| Formula | Space group | Theory | Colour CIELAB (L*) | Colour CIELAB (a*) | Colour CIELAB (b*) | Colour CIELAB (C*) |
|---|---|---|---|---|---|---|
| Sc2MgAu3 | P-3m1, no. 164 | r2SCAN meta-GGA | 73 | 10 | 9 | 14 |
| Y3InO | C2/c, no. 15 | r2SCAN meta-GGA | 73 | 1 | -2 | 2 |
| Mg6AlSn | P4/mmm, no. 123 | r2SCAN meta-GGA | 91 | 0.00 | -2 | 2 |
| MgPt2Al5 | Immm | r2SCAN meta-GGA | 82 | 2 | 4 | 4 |
| Sr2YPtO6 | Fm-3m | r2SCAN meta-GGA | 38 | 4 | -3 | 6 |
| Mg2RuGa3 | Cmcm, no. 63 | r2SCAN meta-GGA | 75 | 1 | -1 | 1 |
| Ca2Au7Al12 | P-3 | r2SCAN meta-GGA | 80 | 4 | 0.00 | 4 |
| CeCo2Si2 | I4/mmm, no. 139 | r2SCAN meta-GGA | 75 | 1 | 12 | 12 |
| TbNiSi2 | Cmcm, no. 63 | r2SCAN meta-GGA | 75 | 0.00 | 3 | 3 |
| Nb7Ir6 | R-3m, no. 166 | r2SCAN meta-GGA | 82 | 2 | 1 | 2 |
| Sc4Rh3Pd | P4/mmm, no. 123 | r2SCAN meta-GGA | 73 | 7 | 21 | 22 |
| LaScAu4 | P4/mmm | r2SCAN meta-GGA | 73 | 0.00 | -3 | 3 |
| ZrPtIn5 | P4/mmm | r2SCAN meta-GGA | 80 | -2 | 0.00 | 2 |
| Ca3Ga3Ge2 | Cmcm, no. 63 | r2SCAN meta-GGA | 76 | -1 | -1 | 2 |
| ZrRh4Zn2Ga | P4/mmm, no. 123 | r2SCAN meta-GGA | 77 | -3 | 0.00 | 3 |
| Zr2MnIr | P4/mmm, no. 123 | r2SCAN meta-GGA | 78 | 2 | 8 | 8 |
| Ca2Pd5Au4 | Fmmm | r2SCAN meta-GGA | 79 | -1 | 3 | 3 |
| Ba2Zn3Ga | Fmmm | r2SCAN meta-GGA | 78 | 0.00 | 22 | 22 |
| Li3CmBi2 | P-3m1, no. 164 | r2SCAN meta-GGA | 71 | 1 | -2 | 2 |
| SrIr2GaGe | P4/nmm, no. 129 | r2SCAN meta-GGA | 78 | 3 | 2 | 3 |
| La2ZnSnBi3 | P-4m2 | r2SCAN+rVV10 | 74 | -3 | -4 | 4 |
| VNiRuAl | F-43m, no. 216 | r2SCAN meta-GGA | 76 | 3 | -3 | 4 |
| Nb6Zn6N | Fd-3m, no. 227 | r2SCAN meta-GGA | 79 | 0.00 | 1 | 1 |
| LaCo2C2 | I4/mmm | r2SCAN meta-GGA | 78 | 0.00 | 5 | 5 |
| SrNi2P | R-3m, no. 166 | r2SCAN meta-GGA | 72 | 6 | 1 | 6 |
| Ba2MgIn3Ge4 | P-4m2, no. 115 | r2SCAN meta-GGA | 77 | -1 | -4 | 4 |
| Fe5Ni | P4/mmm, no. 123 | r2SCAN meta-GGA | 80 | 1 | 1 | 1 |
| Hf2SnP | R3m, no. 160 | r2SCAN meta-GGA | 75 | 1 | 0.00 | 1 |
| Yb3SbBr3 | Pm-3m, no. 221 | r2SCAN+rVV10 | 53 | -3 | 2 | 4 |
| Pd5PtGa2 | Pbam, no. 55 | r2SCAN meta-GGA | 84 | -2 | 2 | 3 |
| Ba4IrAu | I4/mcm, no. 140 | r2SCAN meta-GGA | 65 | 0.00 | 2 | 2 |
| Au3Sb2 | Ibam, no. 72 | r2SCAN meta-GGA | 87 | -2 | 4 | 4 |